{"formula": "K3Mg2PaSe6", "sg": "C2/m, no. 12", "xc": "r²SCAN+rVV10", "volume per atom [Å^3/atom]": 26.8}
{"formula": "TiCoRhSi", "sg": "F-43m", "xc": "r2SCAN meta-GGA", "titanium 3d density of states at the Fermi energy per eV per titanium atom": 0.23, "cobalt 3d density of states at the Fermi energy per eV per cobalt atom": 0.055, "rhodium 4d density of states at the Fermi energy per eV per rhodium atom": 0.096, "silicon 3p density of states at the Fermi energy per eV per silicon atom": 0.038}
{"formula": "BaAgCrSe3", "sg": "P21/m, no. 11", "xc": "HSE06 hybrid DFT", "calculated direct band gap [eV]": 1.19}
{"formula": "Cm3CoAl3Ge2", "sg": "P-62m, no. 189", "xc": "r2SCAN meta-GGA", "absorption cross section per particle volume (C_abs/V) for a small sphere immersed in water, 400 to 700 nm [μm²/μm³]": 10, "absorption cross section per particle volume (C_abs/V) for a small sphere immersed in water, 700 to 1350 nm [μm²/μm³]": 3.1}
{"formula": "Fr2PuBr6", "sg": "Fm-3m, no. 225", "xc": "r²SCAN+U", "max. atomic-sphere spin moment m_s [Bohr magnetons]": 4.03}
{"formula": "CsRbPtSe2", "sg": "Imm2", "xc": "r²SCAN+rVV10", "electron effective mass for density of states calculations [m_0]": 2.7, "effective density of states in the conduction band at 300 K [per cm³]": 1.1e+20, "energy separation between the two lowest conduction bands [eV]": 1.75, "m_h* [m_0]": 1.2, "valence-band density-of-states effective mass [m_0]": 1.3, "300 K effective density of valence-band states N_V [per cm³]": 3.7e+19}
{"formula": "LaMnNiSi2", "sg": "I-4m2, no. 119", "xc": "r2SCAN meta-GGA", "ε′(633 nm)": 4.8, "imaginary relative permittivity (2nk) at 633 nm": 17}
{"formula": "La6Cu2Zn", "sg": "Immm, no. 71", "xc": "r2SCAN meta-GGA", "ρλ product along the least favorable axis [×10⁻¹⁶ Ω m²]": 32.6}
{"formula": "Mo12P7", "sg": "P-6", "xc": "r2SCAN meta-GGA", "R at λ = 450 nm [%]": 57, "R at λ = 550 nm [%]": 58, "R at λ = 633 nm [%]": 59, "R at λ = 650 nm [%]": 59}
{"formula": "C9H12BrNO3S", "sg": "P-1, no. 2", "xc": "HSE06 hybrid DFT", "calculated direct band gap [eV]": 5.97, "calculated E_g (with SOC) [eV]": 5.85}
{"formula": "TlInS2-III", "xc": "r²SCAN shifted to the HSE06 gap", "calculated absorption threshold measured from the band-gap energy [eV]": 1.07, "direct-transition absorption onset at α = 10 × 10⁴ cm⁻¹ [eV]": 2.73, "optical absorption coefficient for vertical transitions at a wavelength of 589 nm [per μm]": 1.4, "ideal solar cell efficiency for a 0.5 μm thick absorber with direct absorption only [%]": 7.6}
{"formula": "Rb2BiAuCl6", "sg": "P1", "xc": "r²SCAN+rVV10", "mean Rb Bader volume [Å³]": 29.4, "mean Bi Bader volume [Å³]": 20.6, "mean Au Bader volume [Å³]": 29.2, "mean Cl Bader volume [Å³]": 33.6}
{"formula": "Pr3CoGe2", "sg": "Pnma", "xc": "r2SCAN meta-GGA", "Ge 4p electron count per atom (filled states)": 3.1, "DOS-weighted average of E − E_F over occupied Ge 4p states [eV]": -1.99}
{"formula": "TaCrIr2", "sg": "P4/mmm, no. 123", "xc": "r2SCAN meta-GGA", "E_f [eV atom⁻¹]": -0.54}
{"formula": "K2AgFeCl6", "sg": "P21/c, no. 14", "xc": "r²SCAN+U+rVV10", "K 3p electron count per atom (filled states)": 6.0, "potassium 3p band centre (filled states only, valence band top at zero) [eV]": -12.28, "Ag 4d electron count per atom (filled states)": 9.9, "silver 4d band centre (filled states only, valence band top at zero) [eV]": -2.12, "Fe 3d electron count per atom (filled states)": 5.8, "iron 3d band centre (filled states only, valence band top at zero) [eV]": -6.54}
{"formula": "Pd2Pt3Ge2", "sg": "C2/m, no. 12", "xc": "r2SCAN meta-GGA", "unscreened plasma frequency [eV]": 4.93, "RMS Fermi velocity [×10⁵ m/s]": 6.41, "resistivity–mean free path product (ρλ) [×10⁻¹⁶ Ω m²]": 13.3, "minimum plasma frequency [eV]": 4.29, "largest principal value of ω_p [eV]": 5.58, "best-axis ρλ [×10⁻¹⁶ Ω m²]": 10.2}
{"formula": "La2FeAl4Ge2", "sg": "I4/mmm, no. 139", "xc": "r2SCAN meta-GGA", "shear modulus [GPa]": 56.5, "Young's modulus [GPa]": 136, "Poisson's ratio": 0.21, "density ρ [g/cm³]": 5.29, "inverse volume compressibility [GPa]": 77.4, "A^U": 0.13}
{"formula": "Ag5F2", "sg": "C2/m, no. 12", "xc": "r2SCAN meta-GGA", "remark": "elastically unstable", "C44 [GPa]": 3.9, "C55 [GPa]": 24.7, "C66 [GPa]": 11.6, "C15 [GPa]": 15.7, "C25 [GPa]": 6.3, "C35 [GPa]": -18.8}
{"formula": "BaMg12", "sg": "I4/mmm, no. 139", "xc": "r2SCAN meta-GGA", "Ba 5p electron count per atom (filled states)": 6.0, "DOS-weighted average of E − E_F over occupied Ba 5p states [eV]": -13.68}
{"formula": "CdFe2AsO4", "sg": "C2/c, no. 15", "xc": "HSE06 hybrid DFT", "calculated band-gap energy [eV]": 0.72}
{"formula": "SrLa5Se6", "sg": "C2/m, no. 12", "xc": "r²SCAN+rVV10", "La 5d electron count per atom (filled states)": 2.1, "La 4f electron count per atom (filled states)": 0.2, "DOS-weighted average of E − E_F over occupied La 4f states [eV]": -2.41, "Se 4p electron count per atom (filled states)": 4.6, "DOS-weighted average of E − E_F over occupied Se 4p states [eV]": -4.41}
{"formula": "CsNpVI6", "sg": "P312, no. 149", "xc": "r²SCAN+U", "local magnetic moment on Np [Bohr magnetons]": 3.87, "local magnetic moment on V [Bohr magnetons]": 2.73}
{"formula": "Tl2VBr5Cl", "sg": "I4mm, no. 107", "xc": "HSE06 hybrid DFT", "largest sphere-integrated V moment magnitude [Bohr magnetons]": 0.97}
{"formula": "CuAuTe2", "sg": "I-42d", "xc": "r²SCAN+rVV10", "mean Cu Bader volume [Å³]": 16.2, "mean Au Bader volume [Å³]": 27.3, "mean Te Bader volume [Å³]": 31.7}